| Crystal | System | Theory | Remark | Result |
|---|---|---|---|---|
| β-Si3N4(0001) with F and NH coverages of 6.0 and 6.0 nm⁻² | etch step (*N)SiF3 + HF(g) + HF(g) → *NH + HF(g) + SiF4(g) (HF breaking the last Si-N back bond, with a second HF as the proton's relay; once the site has reacted with 2 HF), 1.50 nm² cell | HSE06-D3(BJ)//r²SCAN+rVV10 | not checked against measurements | co-adsorption energy of both molecules before reaction (negative if bound) -0.78 eV; reaction energy (from the separated reactants to the separated products) -0.72 eV; reaction energy (from the separated reactants to the adsorbed products, before desorption) -1.32 eV; desorption energy of both gaseous products 0.60 eV |
| α-quartz SiO2(0001) with 9.7 geminal silanols per nm² | etch step (*O)SiF3 + HF(g) + HF(g) → *OH + HF(g) + SiF4(g) (HF breaking the last Si-O back bond, with a second HF as the proton's relay; once the site has reacted with 1 HF), 1.44 nm² cell | r²SCAN+rVV10 | not checked against measurements | co-adsorption energy of both molecules before reaction (negative if bound) -1.18 eV |
| Ge(110), with one H on each top Ge atom | etch step (*Ge)(*GeH)2GeH + HF(g) + H2O(g) → (*GeH)2GeHF + *GeH + H2O(g) (HF breaking the Ge-Ge back bond, with H2O as the proton's relay), 1.36 nm² cell | HSE06-D3(BJ)//r²SCAN+rVV10 with a ωB97M-V cluster correction | not checked against measurements | co-adsorption energy of both molecules before reaction (negative if bound) -0.62 eV; reaction energy (from the separated reactants to the separated products) 0.25 eV; reaction energy (from the separated reactants to the adsorbed products, before desorption) 0.18 eV; desorption energy of the gaseous product 0.07 eV |
| Si0.5Ge0.5(100) with Si–OH and Ge–H on every dimer, alternating between the two sides of the row | etch step (*Ge)(*GeH)(*Si)Si(OH) + HF(g) + H2O(g) → (*Ge)(*Si)SiF(OH) + *GeH2 + H2O(g) (HF breaking the Si-Ge dimer bond, with H2O as the proton's relay), at the Si that starts bonded to O at 1.66, Si at 2.36, Ge at 2.40 and Ge at 2.46 Å, whose 2.46 Å bond breaks, 1.22 nm² cell | r²SCAN+rVV10 | not checked against measurements; one random arrangement of the alloy | co-adsorption energy of both molecules before reaction (negative if bound) -1.29 eV; reaction energy (from the separated reactants to the separated products) -1.55 eV |
| hydroxylated monoclinic ZrO2(001), with 7.5 bridging OH per nm² | etch step *Zr + *OH + HF(g) + NH3(g) → *Zr-F + H2O(g) + NH3(g) (HF turning OH into H2O, with NH3 as the proton's relay), 1.07 nm² cell | RPBE//r²SCAN+rVV10 | not checked against measurements | co-adsorption energy of both molecules before reaction (negative if bound) -0.72 eV; reaction energy (from the separated reactants to the separated products) -0.10 eV |
| 4H-SiC(0001), with one H on each top Si atom | etch step (*C)Si(OH)3 + H2O(g) + H2O(g) → *CH + H2O(g) + Si(OH)4(g) (H2O breaking the last Si-C back bond, with a second H2O as the proton's relay; once the site has reacted with 2 H2O), 0.98 nm² cell | rev-vdW-DF2//r²SCAN+rVV10 | not checked against measurements; on the hexagonally stacked one of this polytype's two terraces | co-adsorption energy of both molecules before reaction (negative if bound) -1.09 eV |
| TiN(111), with a full layer of NH in the places of the next N | reaction N-TiCl3* + NH3 + NH3 → N-TiCl2(NH2)* + NH3·HCl (co-reactant's ligand exchange; following N-H* + TiCl4 → N-TiCl3* + HCl; the grafted Ti is bonded to one N and two NH of the surface), 0.93 nm² cell | RPBE//r²SCAN+rVV10 | not checked against measurements | co-adsorption energy of both molecules before reaction (negative if bound) -0.50 eV; reaction energy (from the separated reactants to the adsorbed products, before desorption) 0.18 eV |
| Si(100)-(2×1), with one I on each dimer atom | etch step (*Si)2(*SiI)SiI + H2O(g) + H2O(g) → (*Si)2(*SiI)Si(OH) + HI(g) + H2O(g) (H2O replacing I, with a second H2O as the proton's relay), 1.18 nm² cell | RPBE//r²SCAN+rVV10 | not checked against measurements; includes the strain of a crowded layer | co-adsorption energy of both molecules before reaction (negative if bound) -0.13 eV; reaction energy (from the separated reactants to the separated products) -0.44 eV |
| amorphous InGaZnO4 with 6.9 OH per nm² | etch step *Zn + *OH + HF(g) + NH3(g) → *Zn-F + H2O(g) + NH3(g) (HF turning OH into H2O, with NH3 as the proton's relay, with its F going to Zn), 1.16 nm² cell | ωB97M-V//r²SCAN+rVV10 | not checked against measurements; one patch of a glass that a learned potential made; the surface is metastable, as it has a lower form | co-adsorption energy of both molecules before reaction (negative if bound) -1.39 eV; reaction energy (from the separated reactants to the separated products) 0.26 eV; reaction energy (from the separated reactants to the separated products, at the best site found) -0.31 eV |
| cubic bixbyite In2O3(111) with a hydroxylated surface of 3.4 bridging OH/nm² | etch step *In + *OH + HF(g) + H2O(g) → *In-F + H2O(g) + H2O(g) (HF turning OH into H2O, with H2O as the proton's relay), 1.78 nm² cell | rev-vdW-DF2//r²SCAN+rVV10 | not checked against measurements | co-adsorption energy of both molecules before reaction (negative if bound) -1.67 eV; reaction energy (from the separated reactants to the separated products) -0.38 eV; reaction energy (from the separated reactants to the adsorbed products, before desorption) -2.02 eV |